| Formula | Space group | Case | Theory | Remark | Result |
|---|---|---|---|---|---|
| tetragonal MgAs4 | P41212, tetragonal | C(As) defect, 8b site (0.07, 0.68, 0.8) | r2SCAN with HSE06 band edges | - | transition level above valence band (+1/0) 0.36 eV; transition level below conduction band (+1/0) 1.11 eV; transition level above valence band (0/-1) 0.46 eV; transition level below conduction band (0/-1) 1.01 eV |
| pseudocubic Si3P4 | P-43m | interstitial H | r2SCAN with HSE06 band edges | - | transition level above valence band (+1/0) 0.97 eV; transition level below conduction band (+1/0) 0.04 eV |
| monoclinic AgMg2InSe4 | Cm, monoclinic | Ag(Mg) defect, position 2a, x/a = 0.23, y/b = 0, z/c = 0.58 | r2SCAN+rVV10 with HSE06 band edges | further charges may be stable | transition level above valence band (0/-1) 0.39 eV; transition level below conduction band (0/-1) 0.77 eV |
| PtI3 | C2/c | O on I's site, site 8f at 0.14 0.1 0.12 | DD-RSH-CAM | - | transition level above valence band (0/-1) 0.77 eV; transition level below conduction band (0/-1) 0.20 eV |
| monoclinic SrGa2Ge2O8 | P21/c, monoclinic | V(Ga) defect, Wyck. 4e, frac. coords [0.43, 0.08, 0.73] | DFT-HSE06 | further charges may be stable | transition level above valence band (+2/+1) 1.08 eV; transition level below conduction band (+2/+1) 4.06 eV; transition level above valence band (+1/-1) 2.20 eV; transition level below conduction band (+1/-1) 2.94 eV; transition level above valence band (-1/-3) 3.27 eV; transition level below conduction band (-1/-3) 1.88 eV |
| B1 magnesium monoxide | - | Au(i) defect | DFT-HSE06 | further charges may be stable | transition level above valence band (0/-1) 5.42 eV; transition level below conduction band (0/-1) 1.13 eV |
| rhombohedral InGaO3 | R-3, rhombohedral | Sn(In) defect | DFT-HSE06 | - | transition level above valence band (+1/0) 3.40 eV; transition level below conduction band (+1/0) 0.02 eV |
| diopside (calcium magnesium disilicate) | C2/c, monoclinic | Al(Si) defect | r2SCAN with HSE06 band edges | - | transition level above valence band (0/-1) 1.51 eV; transition level below conduction band (0/-1) 5.49 eV |